- orthorhombic ordered CdS$_{0.5}$Se$_{0.5}$ (Pmn2$_1$, orthorhombic): HSE06 theoretical E$_{gap}$ 1.81 eV